r2SCAN gives Ca2Au3Al2 (No. 63) a Ca 3d partial density of states at the Fermi level per eV per Ca atom of 0.36, an Au 5d partial density of states at the Fermi level per eV per Au atom of 0.054 and an Al 3p partial density of states at the Fermi level per eV per Al atom of 0.38.
r2SCAN predicts that Ti6FeSn2 (No. 189) has a Ti 3d partial density of states at the Fermi level per eV per Ti atom of 0.71, a Fe 3d partial density of states at the Fermi level per eV per Fe atom of 0.54, a Sn 5s partial density of states at the Fermi level per eV per Sn atom of 0.006 and a Sn 5p partial density of states at the Fermi level per eV per Sn atom of 0.10.
r2SCAN predicts that Er2YbS4 (No. 62) has an Er 5d partial density of states at the Fermi level per eV per Er atom of 0.018, an Yb 5d partial density of states at the Fermi level per eV per Yb atom of 0.015, an Yb 4f partial density of states at the Fermi level per eV per Yb atom of 2.34 and a S 3p partial density of states at the Fermi level per eV per S atom of 0.006.
r2SCAN predicts that AcPtSn2 (Cmcm) has an Ac 6d partial density of states at the Fermi level per eV per Ac atom of 0.46, an Ac 5f partial density of states at the Fermi level per eV per Ac atom of 0.088, a Pt 5d partial density of states at the Fermi level per eV per Pt atom of 0.24, a Sn 5s partial density of states at the Fermi level per eV per Sn atom of 0.058 and a Sn 5p partial density of states at the Fermi level per eV per Sn atom of 0.26.
r2SCAN predicts that SrMg3Sn2 (C2/m) has a Sr 4d partial density of states at the Fermi level per eV per Sr atom of 0.25, a Sn 5s partial density of states at the Fermi level per eV per Sn atom of 0.044 and a Sn 5p partial density of states at the Fermi level per eV per Sn atom of 0.34.
r2SCAN+rVV10 predicts that CoSc6Te5 (No. 12) has a Co 3d partial density of states at the Fermi level per eV per Co atom of 0.040, a Sc 3d partial density of states at the Fermi level per eV per Sc atom of 0.29, a Te 5s partial density of states at the Fermi level per eV per Te atom of 0.002 and a Te 5p partial density of states at the Fermi level per eV per Te atom of 0.031.
r2SCAN gives Hf2Rh3In (No. 123) a Hf 5d partial density of states at the Fermi level per eV per Hf atom of 0.46, a Rh 4d partial density of states at the Fermi level per eV per Rh atom of 0.48, an In 5s partial density of states at the Fermi level per eV per In atom of 0.094 and an In 5p partial density of states at the Fermi level per eV per In atom of 0.26.
r2SCAN+rVV10 predicts that Ag4GeSb3Te8 (R-3m) has an Ag 4d partial density of states at the Fermi level per eV per Ag atom of 0.072, a Ge 4s partial density of states at the Fermi level per eV per Ge atom of 0.18, a Ge 4p partial density of states at the Fermi level per eV per Ge atom of 0.047, a Sb 5s partial density of states at the Fermi level per eV per Sb atom of 0.11, a Sb 5p partial density of states at the Fermi level per eV per Sb atom of 0.12 and a Te 5s partial density of states at the Fermi level per eV per Te atom of 0.009.
r2SCAN gives Sc4CoGa (No. 15) a Sc 3d partial density of states at the Fermi level per eV per Sc atom of 0.79, a Co 3d partial density of states at the Fermi level per eV per Co atom of 0.31, a Ga 4s partial density of states at the Fermi level per eV per Ga atom of 0.019 and a Ga 4p partial density of states at the Fermi level per eV per Ga atom of 0.43.
r2SCAN predicts that CsNa4Au3F12 (No. 204) has an Au 5d partial density of states at the Fermi level per eV per Au atom of 2.60 and a F 2p partial density of states at the Fermi level per eV per F atom of 0.58.
r2SCAN gives WNiRhPt (No. 119) a W 5d partial density of states at the Fermi level per eV per W atom of 0.65, a Ni 3d partial density of states at the Fermi level per eV per Ni atom of 0.64, a Rh 4d partial density of states at the Fermi level per eV per Rh atom of 0.43 and a Pt 5d partial density of states at the Fermi level per eV per Pt atom of 0.26.
r2SCAN gives CrCoNiRh (No. 47) a Cr 3d partial density of states at the Fermi level per eV per Cr atom of 0.65, a Co 3d partial density of states at the Fermi level per eV per Co atom of 0.85, a Ni 3d partial density of states at the Fermi level per eV per Ni atom of 0.48 and a Rh 4d partial density of states at the Fermi level per eV per Rh atom of 0.54.
r2SCAN predicts that Li2NiP2 (No. 127) has a Ni 3d partial density of states at the Fermi level per eV per Ni atom of 0.56 and a P 3p partial density of states at the Fermi level per eV per P atom of 0.33.
r2SCAN predicts that V5Rh6Zn (No. 71) has a V 3d partial density of states at the Fermi level per eV per V atom of 0.77, a Rh 4d partial density of states at the Fermi level per eV per Rh atom of 0.26 and a Zn 3d partial density of states at the Fermi level per eV per Zn atom of 0.015.
r2SCAN gives Sr4IrIn (No. 15) a Sr 4d partial density of states at the Fermi level per eV per Sr atom of 0.32, an Ir 5d partial density of states at the Fermi level per eV per Ir atom of 0.16, an In 5s partial density of states at the Fermi level per eV per In atom of 0.016 and an In 5p partial density of states at the Fermi level per eV per In atom of 0.53.
r2SCAN+rVV10 predicts that La4SbAs2P (No. 10) has a La 5d partial density of states at the Fermi level per eV per La atom of 0.024, a La 4f partial density of states at the Fermi level per eV per La atom of 0.008, a Sb 5s partial density of states at the Fermi level per eV per Sb atom of 0.00, a Sb 5p partial density of states at the Fermi level per eV per Sb atom of 0.047, an As 4s partial density of states at the Fermi level per eV per As atom of 0.00 and an As 4p partial density of states at the Fermi level per eV per As atom of 0.029.
r2SCAN+U predicts that Mn2F5 (No. 15) has a Mn 3d partial density of states at the Fermi level per eV per Mn atom of 0.22 and a F 2p partial density of states at the Fermi level per eV per F atom of 0.044.
r2SCAN gives Sc2Cu6Zn (No. 164) a Sc 3d partial density of states at the Fermi level per eV per Sc atom of 0.96, a Cu 3d partial density of states at the Fermi level per eV per Cu atom of 0.11 and a Zn 3d partial density of states at the Fermi level per eV per Zn atom of 0.012.
r2SCAN gives Cu6Zn8Ge (No. 148) a Cu 3d partial density of states at the Fermi level per eV per Cu atom of 0.068, a Zn 3d partial density of states at the Fermi level per eV per Zn atom of 0.006, a Ge 4s partial density of states at the Fermi level per eV per Ge atom of 0.051 and a Ge 4p partial density of states at the Fermi level per eV per Ge atom of 0.36.
r2SCAN predicts that ZrTi2Al4 (I4/mmm) has a Zr 4d partial density of states at the Fermi level per eV per Zr atom of 0.93, a Ti 3d partial density of states at the Fermi level per eV per Ti atom of 0.97 and an Al 3p partial density of states at the Fermi level per eV per Al atom of 0.17.
r2SCAN gives Au2SbTe (R-3m) an Au 5d partial density of states at the Fermi level per eV per Au atom of 0.16, a Sb 5s partial density of states at the Fermi level per eV per Sb atom of 0.049, a Sb 5p partial density of states at the Fermi level per eV per Sb atom of 0.66, a Te 5s partial density of states at the Fermi level per eV per Te atom of 0.020 and a Te 5p partial density of states at the Fermi level per eV per Te atom of 0.75.
r2SCAN+rVV10 gives Nb2NiSe6 (C2/m) a Ni 3d partial density of states at the Fermi level per eV per Ni atom of 0.20, a Nb 4d partial density of states at the Fermi level per eV per Nb atom of 0.46 and a Se 4p partial density of states at the Fermi level per eV per Se atom of 0.086.
r2SCAN gives La2Pd3Si3 (No. 59) a La 5d partial density of states at the Fermi level per eV per La atom of 0.73, a La 4f partial density of states at the Fermi level per eV per La atom of 0.091, a Pd 4d partial density of states at the Fermi level per eV per Pd atom of 0.31 and a Si 3p partial density of states at the Fermi level per eV per Si atom of 0.51.
r2SCAN predicts that LaHf2Co9 (No. 166) has a La 5d partial density of states at the Fermi level per eV per La atom of 0.45, a La 4f partial density of states at the Fermi level per eV per La atom of 0.10, a Hf 5d partial density of states at the Fermi level per eV per Hf atom of 0.59 and a Co 3d partial density of states at the Fermi level per eV per Co atom of 0.93.